According to PET-OMAD-S (machine-learned potential), CaMg11Pd (C2/m) has a bulk modulus of 39 GPa. According to DFT-PBEsol, HfZrN2 (P-6m2) has a bulk modulus of 271 GPa. According to DFT-PBEsol, VCo$_3$Ga$_2$ (P4/mmm, no. 123) has a bulk modulus of 216 GPa. At the PET-MAD-S 1.6+D3(BJ) (machine-learned potential) level, Cu$_4$CdHgSn$_2$Te$_8$ (Amm2, no. 38) shows a bulk modulus of 49 GPa. According to SevenNet-l3i5 (machine-learned potential), Sc$_4$Ga$_2$O (I4/mmm, no. 139) has a bulk modulus of 87 GPa. At the rVV10 level, Te$_2$SeO$_7$ (Pmn2$_1$, no. 31) shows a bulk modulus of 33 GPa. At the PET-OMat-S (machine-learned potential) level, PdRh$_3$Ni$_4$As$_2$P$_2$ (I4mm, no. 107) shows a bulk modulus of 194 GPa. According to DFT-PBEsol, CsHgBiF6 (P312) has a bulk modulus of 21 GPa.